First-principles data

r2SCAN gives LaSc6Zr2 (P-6m2) a magnetisation of 0.17 T and a spin polarisation at Fermi level of -10 %. r2SCAN+rVV10 gives ordered CaAs0.5P0.5 (P-6m2) a volume of 25.0 Å³ per atom. r2SCAN gives CaScCu2 (P4/mmm) an elastic constant (C11) of 89.0 GPa, an elastic constant (C12) of 45.8 GPa, an elastic constant (C13) of 38.5 GPa, an elastic constant (C33) of 108 GPa, an elastic constant (C44) of 24.4 GPa and an elastic constant (C66) of 34.4 GPa. HSE06 predicts that C26H36CoN2O14 (P-1) has a computed band gap of 4.51 eV. r2SCAN predicts that BaSrZn4 (Immm) has a states at the Fermi level of 0.69 per eV per atom. r2SCAN gives Sc4Rh2PtGa (R-3m) a states at the Fermi level per eV per atom of its element (Sc 3d) of 0.34, a states at the Fermi level per eV per atom of its element (Rh 4d) of 0.51, a states at the Fermi level per eV per atom of its element (Pt 5d) of 0.23, a states at the Fermi level per eV per atom of its element (Ga 4s) of 0.061 and a states at the Fermi level per eV per atom of its element (Ga 4p) of 0.45. HSE06 gives Na3Y2NpS6 (C2/m) a computed band gap of 2.13 eV. r2SCAN+U+rVV10 predicts that Na2CuHgCl6 (P1) has a sizes of spin moments (with spin-orbit coupling, Cu) of 0.58 μB.